An In atom (bonded to 6 O; 3.65 Å from the defect) at an O vacancy (charge 0; the missing O was bonded to 2 In and 1 Ga; nearest metals In at 1.7 Å, In at 2.1 Å, Ga at 2.4 Å, Ga at 3.1 Å and Ga at 3.4 Å) in InGaZnO4 (amorphous, quench rate = 270 K/ps) was studied in LAK on r2SCAN geometries (remark: such values missed their lab check, which had only other elements; a learned potential made the glass; the structure isn't a minimum in HSE06), where its quadrupole coupling constant C_Q of ¹¹⁵In equals -178 MHz. Within LAK on r2SCAN geometries, an In atom (bonded to 6 O; 3.31 Å from the defect) at an O vacancy holding one H (charge -1; as H on metal; the missing O was bonded to 4 In; nearest metals In at 1.7 Å, In at 1.9 Å, In at 2.2 Å, In at 3.1 Å and In at 3.7 Å) in amorphous 10:1:1 indium-gallium-zinc oxide (remark: such values missed their lab check, which had only other elements; a learned potential made the glass; it may ionize in a larger cell; metals trap two of the electrons, and in HSE06 such forms are almost never as stable as charge +1) is found to have a quadrupole coupling constant C_Q of ¹¹⁵In of 154 MHz. Within LAK on r2SCAN geometries, an In atom (bonded to 6 O at 2.14 to 2.43 Å) in amorphous In-Zn oxide (In:Zn = 5:1) (defect-free, quenched sample 1) (remark: such values missed their lab check, which had only other elements; a learned potential made the glass) is found to have a quadrupole coupling constant C_Q of ¹¹⁵In of -193 MHz. Within r2SCAN, an In atom (bonded to 6 O; 3.96 Å from the defect) at an O vacancy (charge +2; the missing O was bonded to 4 In; nearest metals In at 2.2 Å, In at 2.5 Å, In at 2.9 Å, In at 3.0 Å and In at 3.6 Å) in non-crystalline In2O3 (remark: such values missed their lab check, which had only other elements; a learned potential made the glass) is found to have a quadrupole coupling constant C_Q of ¹¹⁵In of -186 MHz and an asymmetry parameter η of the electric field gradient tensor of 0.30.